Compound	Symmetry	System	Method	Result
InGaBaS4	P4/nbm	-	DFT (r2SCAN)	average electron effective mass 0.43 m_e
WZrN2	P-6m2	-	DFT (r2SCAN)	formation enthalpy -0.86 eV/atom
Fr2NaH3	I4/mmm	-	DFT-PBEsol	volume 26.0 Å³ per atom
PtCo3Si4	R3	using the Co3NiSi4 cell parameters	hybrid DFT (HSE06)	calculated band gap 0.00 eV